First-principles data

| crystal | symmetry | case | theory | result |
|---|---|---|---|---|
| niobium zirconium oxide (NbZrO4) | P-4m2 | -2.4% biaxial strain in the (001) plane | r²SCAN | density of states within about 0.2 eV of the Fermi level 0.656 states/eV per atom |
| ordered CuIn0.5Ga0.5S2 | I-4 | -0.5% biaxial strain in the (001) plane | GGA-PBE | hole mass (harmonic mean over directions) 0.215 m_e; energy relative to the unstrained cell 0.291 meV/atom; mean in-plane stress, positive in tension -0.395 GPa |
| gallium selenide (GaSe) | - | 2D form | PET-OMAD-S (machine-learned potential) | mean in-plane Young's modulus of the sheet 64.80 N/m |
| ordered CdS0.5Se0.5 | Cm | Cm order with 56% unlike pairs | GGA-PBEsol | calculated band gap 0.73 eV |
| V2SSe2 | P-3m1 | at 4 GPa | PBE+D3(BJ) | volume 17.4 Å³ per atom |
| HfGeSi4O12 | C2 | at 6 GPa | GGA-PBEsol | mean electron effective mass 0.56 electron masses |
| AuCu3-type YIn3 | Pm-3m | - | GGA-PBEsol | density of states within about 0.2 eV of the Fermi level 0.443 states/eV per atom; mean Fermi velocity 7.249 10⁵ m/s; shear modulus (Hill average) 30.55 GPa; Young's modulus (Hill average) 78.89 GPa; elastic constant C11 100.6 GPa; elastic constant C12 44.08 GPa |
| Nb2CN | Amm2 | - | PET-OMAD-S (machine-learned potential) | volume 10.8 Å³ per atom |